Within r2SCAN meta-GGA, Cr4Rh5Ir4 (No. 87) is found to have a V/N of 13.7 Å³ per atom. Within r2SCAN+rVV10, Li2PbGeTe4 (No. 8) is found to have a V/N of 30.1 Å³ per atom. Within r2SCAN meta-GGA, Ca2Cu7In12 (No. 147) is found to have a V/N of 20.6 Å³ per atom. Ta3V8Au (No. 156) was studied in r2SCAN meta-GGA, where its V/N equals 14.8 Å³ per atom. Within r2SCAN meta-GGA, Ni3AuGa2 (No. 123) is found to have a V/N of 12.6 Å³ per atom. Li4CoTiO6 (C2) was studied in r2SCAN+U, where its V/N equals 8.4 Å³ per atom. Sr4Ag (No. 43) was studied in r2SCAN meta-GGA, where its V/N equals 49.6 Å³ per atom. Within r2SCAN+rVV10, CsRb2InSb2 (Ibam) is found to have a V/N of 44.3 Å³ per atom.